{"compound": "Si(100)-p(2×2) (clean, buckled dimers)", "system": "surface Si atom (bonded to 3 Si, and to Cl of the adsorbate; 0.3 Å below the adsorbate-free surface's top heavy atom; one of 2 alike) beside reacted MoOCl4 (split into Cl2MoO (on Si) and 2 × Cl (on Si)), coverage 0.85 per nm²", "method": "PBEsol ΔSCF on r2SCAN+rVV10 geometries", "remark": "its lab check passed, but had no case like this; other products may be lower", "core-level Si 2p3/2 binding energy (from the vacuum level of the adsorbate-free surface, calibrated to one measured line) [eV]": 105.14, "core-level Si 2p3/2 binding-energy shift (relative to the substrate's own line) [eV]": 0.80}
{"compound": "silanol-terminated SiO2 (α-cristobalite, (101) face) with 4.9 single ≡Si–OH sites per nm²", "system": "Si atom (in a molecule with no bond to the surface; bonded to N and 3 C) of intact adsorbed SiMe3(NMe2), coverage 0.61 per nm²", "method": "r2SCAN ΔSCF on r2SCAN+rVV10 geometries", "remark": "its lab check passed, but had no case like this", "core-level Si 2p3/2 binding energy (from the vacuum level of the adsorbate-free surface, calibrated to one measured line) [eV]": 106.12, "core-level Si 2p3/2 binding-energy shift (relative to the substrate's own line) [eV]": -2.52, "initial-state part of the Si 2p3/2 shift (relative to the substrate's own line) [eV]": -2.06, "final-state (screening) part of the Si 2p3/2 shift (relative to the substrate's own line) [eV]": -0.46}
{"compound": "β-Si3N4(0001) with 6.0 F and 6.0 NH per nm²", "system": "surface Si atom (bonded to 3 N, and to C of the adsorbate; 1.2 Å below the adsorbate-free surface's top heavy atom) beside reacted AlMe3 (split into C2H6AlF (with F from the slab, with no bond to the surface) and CH3 (on Si)), coverage 0.67 per nm²", "method": "r2SCAN ΔSCF on r2SCAN+rVV10 geometries", "remark": "its lab check passed, but had no case like this; other products may be lower", "core-level Si 2p3/2 binding energy (from the vacuum level of the adsorbate-free surface, calibrated to one measured line) [eV]": 106.63, "core-level Si 2p3/2 binding-energy shift (relative to the substrate's own line) [eV]": -0.16, "initial-state part of the Si 2p3/2 shift (relative to the substrate's own line) [eV]": -0.28, "final-state (screening) part of the Si 2p3/2 shift (relative to the substrate's own line) [eV]": 0.12}
{"compound": "bare CoSi2(111), ending in a Si-Co-Si trilayer", "system": "surface Si atom (bonded to 3 Co and 3 Si, and to O of the adsorbate; 0.1 Å below the adsorbate-free surface's top heavy atom) beside intact adsorbed EtOH, coverage 0.91 per nm²", "method": "PBEsol ΔSCF on r2SCAN+rVV10 geometries", "remark": "its lab check passed, but had no case like this", "core-level Si 2p3/2 binding energy (from the Fermi level, calibrated to one measured line) [eV]": 99.81, "core-level Si 2p3/2 binding-energy shift (relative to the substrate's own line) [eV]": 0.23}
{"compound": "bare, unpassivated NiSi(010) (space group No. 62, Pnma setting, b shortest)", "system": "surface Si atom (bonded to 4 Ni and Si, and to Si of the adsorbate; 0.1 Å above the adsorbate-free surface's top heavy atom; one of 2 alike) beside reacted SiH3 (split into SiH2 (on Ni and Si) and H (on Si)), coverage 0.89 per nm²", "method": "r2SCAN ΔSCF on r2SCAN+rVV10 geometries", "remark": "its lab check passed, but had no case like this; the thin slab distorts; the surface is metastable, as it has a lower form; other products may be lower", "core-level Si 2p3/2 binding energy (from the Fermi level, calibrated to one measured line) [eV]": 98.98, "core-level Si 2p3/2 binding-energy shift (relative to the substrate's own line) [eV]": -0.59, "initial-state part of the Si 2p3/2 shift (relative to the substrate's own line) [eV]": -0.58, "final-state (screening) part of the Si 2p3/2 shift (relative to the substrate's own line) [eV]": -0.01}
{"compound": "bare Ru(0001) slab", "system": "Si atom (bonded to N and 3 C) of intact adsorbed trimethyl(pyrrolidino)silane, coverage 0.99 per nm²", "method": "PBEsol ΔSCF on r2SCAN+rVV10 geometries", "remark": "its lab check passed, but had no case like this; the hole is probably overscreened in this small cell", "core-level Si 2p3/2 binding energy (from the Fermi level, calibrated to one measured line) [eV]": 100.96}
{"compound": "bare, unpassivated (100) TiN", "system": "Si atom (in Cl3Si; bonded to 3 Cl, and to Ti of the surface) of reacted SiCl4 (split into Cl3Si (on Ti) and Cl (on Ti)), coverage 0.86 per nm²", "method": "PBEsol ΔSCF on r2SCAN+rVV10 geometries", "remark": "its lab check passed, but had no case like this; other products may be lower", "core-level Si 2p3/2 binding energy (from the Fermi level, calibrated to one measured line) [eV]": 101.84}
{"compound": "bare Ir(111) slab", "system": "Si atom (bonded to 4 Cl, and to Ir of the surface) of intact adsorbed SiCl4, coverage 0.98 per nm²", "method": "RPBE ΔSCF on r2SCAN+rVV10 geometries", "remark": "its lab check passed, but had no case like this; at best metastable, as a reacted form is lower", "core-level Si 2p3/2 binding energy (from the Fermi level, calibrated to one measured line) [eV]": 101.40}
{"compound": "gaseous aminotrimethylsilane (SiMe3(NH2))", "system": "Si atom (bonded to N and 3 C), isolated molecule", "method": "PBEsol ΔSCF on r2SCAN+rVV10 geometries", "core-level Si 2p3/2 binding energy (from the vacuum level, calibrated to one measured line) [eV]": 106.04, "core-level Si 2p3/2 binding-energy shift (relative to Si bonded to 4 H in gaseous SiH4) [eV]": -1.06}
{"compound": "half-monolayer (2×1) phase of O in triply coordinated sites on Mo(110)", "system": "Si atom (in Cl3Si; bonded to 3 Cl, and to O of the surface) of reacted SiCl4 (split into Cl3Si (on O) and Cl (on Mo)), coverage 0.89 per nm²", "method": "RPBE ΔSCF on r2SCAN+rVV10 geometries", "remark": "its lab check passed, but had no case like this; other products may be lower", "core-level Si 2p3/2 binding energy (from the Fermi level, calibrated to one measured line) [eV]": 103.19}
{"compound": "amorphous HfO2 with 6.7 OH per nm²", "system": "Si atom (bonded to 3 H and N) of intact adsorbed SiH3(NiPr2), coverage 0.84 per nm²", "method": "PBEsol ΔSCF on r2SCAN+rVV10 geometries", "remark": "its lab check passed, but had no case like this; one small patch, and a learned potential made the glass", "core-level Si 2p3/2 binding energy (from the vacuum level of the adsorbate-free surface, calibrated to one measured line) [eV]": 105.51}
{"compound": "clean surface of InGaZnO4 in the amorphous phase", "system": "Si atom (in Cl5Si2; bonded to 3 Cl and Si) of reacted Si2Cl6 (split into Cl5Si2 (on O and Zn) and Cl (on Ga)), coverage 0.86 per nm²", "method": "r2SCAN ΔSCF on r2SCAN+rVV10 geometries", "remark": "its lab check passed, but had no case like this; one small patch, and a learned potential made the glass; other products may be lower", "core-level Si 2p3/2 binding energy (from the vacuum level of the adsorbate-free surface, calibrated to one measured line) [eV]": 108.89}